formula & system & method & remark & formation energy relative to SiH₄(g) and H₂(g) [eV] \\
\hline
SiH₃SiH₂ adsorbed on Ir(211) precovered with 1.6 hfac per nm² & 1.82 nm² cell, hfac: hexafluoroacetylacetonate & r2SCAN+rVV10//rev-vdW-DF2 & the same calculation in rev-vdW-DF2 missed its lab check on clean surfaces; a bond is so stretched that an adsorbate may be little more than its pieces & -2.51 \\